DFT results

* interstitial oxygen at the asymmetric 48.9° Σ51 boundary (1 -4 0)/(-10 -2 7) in body-centred cubic molybdenum, site ranked 102 of 121 from the most stable by a learned potential, 0.81 solute atoms per nm²: RPBE (remark: not checked against measurements) solute segregation energy with respect to the most stable solute site in bulk Mo (negative for attraction) -0.50 eV